According to HISS, InGaAs2 (R3m, rhombohedral) has a calculated smallest direct gap of 0.921 eV. In experiments on Ga0.5In0.5As (alloy, F-43m), the band gap is 0.81 eV.
At the HSE06 level, HgBe2SSe2 (P3m1, trigonal) shows a calculated smallest direct gap of 1.475 eV and a hole mass (harmonic mean over directions) of 0.411 m_e.